First-principles data

Calculations on an O vacancy near the interface of nitrided SiO2 on Si(001) (5.0 Å into the amorphous SiO2 from interface 1, total charge 0, reaction: Si-Si + H2 → Si-H + H-Si) with r2SCAN+rVV10 (remark: one path at one site in one model; not checked against measurements) yield a forward barrier of 2.36 eV, a reverse barrier of 2.19 eV and a reaction energy (final less initial state) of 0.17 eV.
Calculations on an O vacancy near the interface of amorphous HfO2 on amorphous In2O3 (0.6 Å into the amorphous In2O3 from interface 1, total charge +1, reaction: H in the O vacancy → the vacancy + H on a nearby anion) with HISS (remark: one path at one site in one model; an end point may not be fully relaxed; not checked against measurements) yield a forward barrier of 1.40 eV.